Calculated properties

HSE run on zinc-blende Si0.5Ge0.5, V_Ge–V_Si pair, an ordered alloy, charge -2, spin 1, about Cs symmetry, nucleus: Si with 3 Ge at 2.41 to 2.51 Å, 4.33 Å from the atom with the most spin, mean of 2 alike finished: net unpaired spin inside the atomic Voronoi polyhedron = 0.027 electrons, s contribution to the site's PAW-sphere spin magnetisation = 0.004 electrons, p-projected spin magnetization within the atom's PAW sphere = 0.008 electrons
HSE run on monoclinic HfO2 [P21/c], B on Hf's site, charge +1, spin 1, about C1 symmetry, nucleus: Hf with 7 O at 2.03 to 2.25 Å, 6.3 Å from the atom with the most spin (remark: a lower, rearranged state exists) finished: net unpaired spin inside the atomic Voronoi polyhedron = 0.009 electrons, s contribution to the site's PAW-sphere spin magnetisation = 0.001 electrons, p-projected spin magnetization within the atom's PAW sphere = 0.003 electrons, atomic d spin population ρ_d (PAW sphere) = 0.005 electrons
DD-PBE0 on HSE06 geometries run on diamond cubic silicon [#227], Sb_Si–V_Si pair, charge -2, spin 1/2, about D3d symmetry, nucleus: Si with 4 Si at 2.35 to 2.36 Å, 3.92 Å from the atom with the most spin, mean of 12 alike (remark: probably depends on the cell's size; sensitive to the k-mesh) finished: net unpaired spin inside the atomic Voronoi polyhedron = 0.005 electrons
PBEsol on HSE06 geometries run on 4H-silicon carbide, N_C–P_C pair, 4H polytype, charge +1, spin 1/2, on the hexagonal site of C and the hexagonal site of C, about C1 symmetry, nucleus: P with 4 Si at 2.15 to 2.20 Å, part of the defect, 2.2 Å from the atom with the most spin (remark: sensitive to the k-mesh) finished: net unpaired spin inside the atomic Voronoi polyhedron = 0.017 electrons
PBEsol on HSE06 geometries run on α-quartz silica, V_Si defect, charge -1, spin 1/2, about C1 symmetry, nucleus: Si with 4 O at 1.61 to 1.64 Å, 3.68 Å from the atom with the most spin (remark: this charge is never the stable one) finished: net unpaired spin inside the atomic Voronoi polyhedron = 0.004 electrons
DD-PBE0 on HSE06 geometries run on β-silicon nitride [#176], O_N–V_N pair, charge -1, spin 1/2, on the N site with 3 Si at a mean 1.73 Å and the N site with 3 Si at a mean 1.74 Å, about Cs symmetry, nucleus: Si with 4 N at 1.72 to 1.75 Å, 3.14 Å from the atom with the most spin, mean of 2 alike finished: net unpaired spin inside the atomic Voronoi polyhedron = 0.003 electrons
DD-PBE0 on HSE06 geometries run on zinc-blende gallium arsenide, V_Ga defect, charge -1, spin 1, about C3v symmetry, nucleus: Ga with 4 As at 2.43 to 2.48 Å, 4.58 Å from the atom with the most spin, mean of 3 alike (remark: probably depends on the cell's size) finished: net unpaired spin inside the atomic Voronoi polyhedron = 0.007 electrons